Computed values

## PdNiCu4 (P4/mmm)
WC results
remark: doubtful: it includes the strain energy of another functional's geometry
ΔH$_{f}$: -0.01 eV per atom

## tetragonal Sr$_{2}$BiF$_{2}$ (I4/mmm), neutral Sr monovacancy (V$_{Sr}$), pure-element reservoirs, 25-atom supercell
DFT (PBEsol) results
E$_{f}$: 3.91 eV

## rhombohedral MnNiSe$_{3}$ (R$\bar{3}$), (10$\bar{1}$1) surface, d$_{slab}$ = 10.1 Å
DFT (PBEsol) results
net magnetization: 0.46 μ_B/atom

## Ca3Gd4O9 (R3), Sr substituting for Ca (site 3 of 3), 1 in 6
SevenNet-l3i5 (machine-learned potential) results
ΔE$_{sub}$: 0.23 eV

## orthorhombic Ti$_{5}$Ru$_{6}$Sb (Immm)
r2SCAN meta-GGA results
remark: doubtful: the average over energy may be far from the value at the Fermi level itself, and can even change the other way
mean density of states in a window of roughly ±0.4 eV centred on E$_{F}$: 0.597 states/eV per atom

## monoclinic Cd$_{4}$Hg$_{3}$S$_{6}$Se (Cm)
r2SCAN meta-GGA results
length of lattice vector a: 18.26 Å
unit cell dimension b: 4.201 Å
c-axis lattice parameter: 10.28 Å
conventional unit cell angle β: 112.0 degrees

## ZrTa2MoSiGe (C2)
MS-PBEl results
mean density of states in a window of roughly ±0.4 eV centred on E$_{F}$: 0.671 states/eV per atom

## FeCo5Pt6 (P4/mmm)
MACE-MPA-0 (machine-learned potential) results
G$_{H}$: 107.9 GPa
VRH Young's modulus: 280.3 GPa
C$_{11}$: 420.8 GPa
C$_{12}$: 111.0 GPa
C$_{13}$: 181.2 GPa
C$_{33}$: 305.7 GPa